We ran DFT-r2SCAN on interstitial Nb in amorphous Si3N4 (charge state q = +1, lowest-energy site per supercell, averaged over supercells) (remark: a learned potential made the glass; the guest binds to a flaw of the glass in some cells) and found that its Bader partial charge of niobium is 1.58 e and its M_tot is 1 μ_B.